Calculated properties

[ωB97M-V//ωB97X-D3(BJ)] gaseous Mo(NtBu)(NMe2)2⁻, doublet, anion of: (tert-butylimido)bis(dimethylamido)molybdenum: electronic energy difference E(quartet) − E(doublet) = 0.35 eV
[r²SCAN] amorphous In-Ga-Zn oxide (In:Ga:Zn = 1:3:2), Ga atom (bonded to 4 O; 2.85 Å from the defect) at an O vacancy (charge +2; the missing O was bonded to 3 Ga; nearest metals Ga at 2.3 Å, Ga at 2.6 Å, Ga at 2.8 Å, Ga at 2.8 Å and Zn at 2.9 Å) (remark: not checked against measurements; a learned potential made the glass; without the cell's charged background, about 0.2 eV higher per unit of positive charge; with the core hole its sign may differ): initial-state Ga 1s core-level binding energy shift relative to the Ga average in the defect-free film = -0.43 eV, change in the atom's initial-state Ga 1s binding energy on introducing the defect = -0.04 eV
[B2GP-PLYP-D3(BJ)//ωB97X-D3(BJ)] gas-phase dissociation Si(vinyl)F → Si(vinyl) + F (remark: not checked against measurements): bond strength (BDE, 0 K) = 6.27 eV
[ωB97M-V/C-PCM//B3LYP-D4] Si(OH)2(CH3)(OSiH3) + H3PO4 = Si(OH)2(CH3)(OP(O)(OH)2) + SiH3(OH) (aqueous, forward reaction), undissociated molecules at 1 mol/L in pure water, no explicit solvent (remark: checked against only a few measurements): reaction Gibbs energy ΔrG at 25 °C = 3.8 kJ/mol
[rev-vdW-DF2] Mo(PhEt)2 adsorbed on Mo(110) precovered with 4.6 O per nm², 1.75 nm² cell, PhEt: ethylbenzene (remark: this method missed its lab check on clean surfaces): adsorption energy ΔE_ads (exothermic negative) = -1.86 eV, change in adsorbate binding energy from the clean surface (positive = weakened, negative = strengthened) = 0.34 eV
[GGA-PBEsol] NiAl (Pm-3m), in tension along [110], other stresses relaxed: σ_true at 1% tensile strain = 2.11 GPa, σ_true at 2.5% tensile strain = 5.28 GPa, σ_true at 5% tensile strain = 10.3 GPa, σ_true at 7.5% tensile strain = 14.8 GPa
[HSE06 on r²SCAN geometries] amorphous In-Ga-Zn oxide (In:Ga:Zn = 2:1:1), O atom (neighbours Ga at 1.84 Å (which has 4 O), Zn at 2.01 Å (4 O), In at 2.10 Å (5 O); 2.46 Å from the defect) at an O vacancy (charge +2; the missing O was bonded to 2 In and 1 Zn; nearest metals In at 2.2 Å, Zn at 2.4 Å, In at 2.4 Å, In at 3.1 Å and Zn at 3.2 Å) (remark: such values missed their lab check; a learned potential made the glass): C_Q (e²qQ/h) of ¹⁷O = 4.19 MHz, asymmetry parameter of the nuclear quadrupole interaction = 0.78
[transition-state theory on r²SCAN+rVV10] a-SiO2 slab with 4.1 surface OH per nm², reaction O-H* + SiH2(NEt2)2 → O-SiH2(NEt2)* + HNEt2 (SiH2(NEt2)2 = bis(diethylamino)silane), 1.45 nm² cell, gas at 10 Pa (remark: this method missed its lab check on sticking probabilities; one patch of a glass that a learned potential made; the reference surface relaxed to a lower form; the slab has a lower form): Arrhenius activation energy of the surface reaction starting from the adsorbed state at 250 °C = 0.39 eV, log10 of the forward prefactor in s⁻¹ at 250 °C, with the adsorbed state as the initial state = 11.5, log10 of the first-order rate constant for reaction of the adsorbed species, in s⁻¹, at 250 °C = 7.7, common logarithm of the rate coefficient for the reverse process (per second) at 250 °C = 5.0, lg of the reactive collision probability at the surface at 250 °C = -1.5